formula	space group	case	functional	remark	density of states within about 0.2 eV of the Fermi energy [states/eV per atom]
(100) IrIn surface	C2/m, no. 12	12.0 Å film	DFT-r2SCAN	-	0.561
Mg4La2NiAu	Amm2	(010) surface, 11.0 Å film	DFT-HSE06	-	0.554
(010) Hf2Mo3Si4 surface	P21/c, no. 14	13.4 Å film	HSEsol	-	0.384
(10-11) MgNi6Ge6 surface	P6/mmm, no. 191	7.6 Å film	DFT-r2SCAN	-	0.463
(110) Sc5Ag4In surface	P4/mmm, no. 123	4.8 Å film	DFT (LDA)	-	1.300
MgYPd	-	(001)-oriented film, about 13 Å thick (on the ordered crystal's own axes), with La for the outermost Y	DFT-PBEsol	-	0.773
(100) YZnSn2 surface	P4/nmm, no. 129	6.5 Å film	HSEsol	-	0.500
(110) Sc2RuBi surface	P4/mmm, no. 123	6.9 Å film	DFT-HSE06	doubtful	0.632
(110) LaRhGe surface	I41md, no. 109	7.6 Å film	BEEF-vdW	-	0.702
(10-10) Zr2NiP2 surface	P63/mmc, no. 194	9.7 Å film	DFT (LDA)	-	0.419
(110) CrMnAl2 surface	P4mm, no. 99	6.1 Å film	vdW-DF	-	0.356
(0001) Ir2CoAl4 surface	R-3m, no. 166	6.6 Å film	DFT-r2SCAN	-	0.528